Simulation summary

Compound; Symmetry; Method; Relative contribution of polar optical phonons to hole scattering in the pure crystal at 600 K [%]; p-type power factor anisotropy at 600 K (AMSET, best-axis peak over worst-axis value at the same doping); Maximum p-type power factor along the best axis at 600 K from AMSET [μW/(cm K²)]; Electrical conductivity σ computed with AMSET for 10¹⁹ cm⁻³ hole doping at 600 K [S/cm]; AMSET-calculated mobility at 600 K for a hole concentration of 10¹⁹ cm⁻³ [cm² V⁻¹ s⁻¹]
HgCd7Te8; F-43m; AMSET without the carriers' screening of phonons (r2SCAN's bands fitted to HSE06's, with spin-orbit coupling); 93; 1.0; 10.5; 32; 20